First-principles data

Hf₄C₃ [C2/c], (110) facet / DFT-r2SCAN / E_vac − E_F 3.61 eV
TiFe₁₄Ga [Cmmm] / DFT-r2SCAN / atomic volume 12.0 A^3/atom
SnNbO₄ [Cm] / G0W0 with spin-orbit coupling / computed E_g 2.38 eV
Ba3Au3Zn2 [Cmcm] / DFT-r2SCAN / atomic volume 29.6 A^3/atom